When the (110) facet of CuInS2 (copper indium sulfide) (Pna2_1) (outermost layer CuS, subsurface S) is calculated with r²SCAN, the outward displacement of the outermost Cu atoms relative to the slab centre is -0.66 Å and the outward displacement of the outermost S atoms relative to the slab centre is 0.33 Å. When the (100) CsCl-type LaHg surface (outermost layer a half-occupied layer of Hg, subsurface La) is calculated with r²SCAN, the outward displacement of the outermost Hg atoms relative to the slab centre is -0.16 Å. When the (10-11) Sr5V3O13 surface (P6_3/m) (outermost layer a half-occupied layer of O, subsurface a half-occupied layer of Sr, O, a half-occupied layer of O and SrVO) is calculated with r²SCAN, the outward displacement of the outermost O atoms relative to the slab centre is -0.05 Å. We ran r²SCAN on the (0001) ZrFe6Ge4 surface (R-3m) (outermost layer Ge, subsurface 3 Fe) and found that its outward displacement of the outermost Ge atoms relative to the slab centre is 0.17 Å. When the (101) BaHfN2 surface (P4/nmm) (outermost layer Ba, subsurface N) is calculated with r²SCAN, the outward displacement of the outermost Ba atoms relative to the slab centre is -0.21 Å. When the (100) surface of BaB4O7 (Pnma) (ending in 2 O over 2 B) is calculated with r²SCAN, the outward displacement of the outermost O atoms relative to the slab centre is -0.15 Å. We ran r²SCAN on the (20-1) Mg2VN3 surface (C2/c) (outermost layer Mg2VN3, subsurface Mg2VN3) and found that its outward displacement of the outermost N atoms relative to the slab centre is 0.02 Å, its outward displacement of the outermost Mg atoms relative to the slab centre is 0.05 Å and its outward displacement of the outermost V atoms relative to the slab centre is -0.23 Å. We ran r²SCAN on the (110) Ni5Pt3 surface (Cmmm) (outermost layer a half-occupied layer of Ni, subsurface NiPt) and found that its outward displacement of the outermost Ni atoms relative to the slab centre is -0.19 Å. We ran r²SCAN on the (100) YGaF6 surface (Fm-3m) (outermost layer F, subsurface YGaF4) and found that its outward displacement of the outermost F atoms relative to the slab centre is -0.03 Å. When the (001) surface of HoAu2 (I4/mmm) (ending in Au over Ho) is calculated with r²SCAN, the outward displacement of the outermost Au atoms relative to the slab centre is -0.02 Å. When the (001) YSc3O surface (P2_1/c) (outermost layer 0.5 Y (out of YSc), subsurface Y0.5Sc (out of YSc), Sc2O, Sc2O, YSc, YSc and Sc2O) is calculated with r²SCAN, the outward displacement of the outermost Y atoms relative to the slab centre is -0.11 Å. When the (100) C14H16Ag2F6N6O8S2 surface (C2/m) (outermost layer 2 H, subsurface 2 C and ON2) is calculated with r²SCAN+rVV10, the outward displacement of the outermost H atoms relative to the slab centre is -0.02 Å. When the (01-12) TmMo6Se8 surface (R-3) (outermost layer Se, subsurface Se and Mo) is calculated with r²SCAN, the outward displacement of the outermost Se atoms relative to the slab centre is 0.15 Å. When the (110) surface of RbInS2 (C2/c) (ending in In over 2 S and S) is calculated with r²SCAN+rVV10, the outward displacement of the outermost In atoms relative to the slab centre is -0.45 Å. When the (100) surface of Si2(CN2)N2 (Aea2) (ending in N over Si) is calculated with r²SCAN, the outward displacement of the outermost N atoms relative to the slab centre is -0.08 Å. We ran r²SCAN+U on the (01-1) facet of MoO(SO4) (P-1) (outermost layer S, subsurface O) and found that its outward displacement of the outermost S atoms relative to the slab centre is 0.03 Å. When the (010) CsSmZnTe3 surface (Cmcm) (outermost layer Cs, subsurface 2 Te) is calculated with r²SCAN+rVV10, the outward displacement of the outermost Cs atoms relative to the slab centre is -0.46 Å. We ran r²SCAN on the (101) surface of Fe4Ir (I4/m) (ending in Fe over Fe and Ir) and found that its outward displacement of the outermost Fe atoms relative to the slab centre is -0.10 Å. We ran r²SCAN+rVV10 on the (010) surface of AgC2S2O6F6 (P-1) (ending in O over F) and found that its outward displacement of the outermost O atoms relative to the slab centre is -0.04 Å. We ran r²SCAN on the (10-1) surface of Gd(SO4)(OH) (P21/c) (ending in O (out of O4H2) over O (out of GdO), S, O, Gd (out of GdO), O, O3H2 (out of O4H2) and O) and found that its outward displacement of the outermost O atoms relative to the slab centre is -0.69 Å. We ran r²SCAN on the (01-12) Al6Ge5 surface (R-3c) (outermost layer Al, subsurface Ge) and found that its outward displacement of the outermost Al atoms relative to the slab centre is -0.87 Å. We ran r²SCAN on the (010) Sc3Fe2Si3 surface (Cmcm) (outermost layer 2 Sc, subsurface 2 Si) and found that its outward displacement of the outermost Sc atoms relative to the slab centre is -0.15 Å. When the (001) surface of Sr2RhO4 (I41/acd) (ending in O over Sr) is calculated with r²SCAN, the outward displacement of the outermost O atoms relative to the slab centre is 0.00 Å. When the (100) AuGa surface (Pnma) (outermost layer Ga, subsurface 2 Au) is calculated with r²SCAN, the outward displacement of the outermost Ga atoms relative to the slab centre is -0.13 Å.